Calculated properties

Mn₂Ni (Pnma, no. 62) by DFT-r2SCAN => highest spin moment in any atom-centred sphere 3.70 μ_B, energy change from the most favourable altermagnetic order to the most favourable competing order -51 meV per magnetic atom
SrNiAs (I41md) by DFT-r2SCAN => Im ε_inter at ħω = 0.5 eV 16, Im ε_inter at ħω = 0.75 eV 13, Im ε_inter at ħω = 1 eV 11, Im ε_inter at ħω = 1.25 eV 16, Im ε_inter at ħω = 1.5 eV 17, Im ε_inter at ħω = 2 eV 8.0